Simulation summary

Q: What does r2SCAN meta-GGA give for CsCl-type ZnAu (remark: doubtful)?
A: The avg. Fermi velocity vF is 15.51 10⁵ m/s.

Task: estimate the RPBE result for intermetallic Ni₂CuSn (#187) (remark: doubtful).
Answer: avg. Fermi velocity vF 4.185 10⁵ m/s

Task: estimate the DFT-LDA result for L12 TiPd3 (Pm-3m).
Answer: avg. Fermi velocity vF 2.621 10⁵ m/s, GH 107.3 GPa, VRH Young's modulus 278.4 GPa, C11 329.7 GPa, C12 178.2 GPa and C44 135.6 GPa

Task: estimate the WC result for intermetallic Fe₃Cu (#65) (remark: doubtful).
Answer: avg. Fermi velocity vF 2.779 10⁵ m/s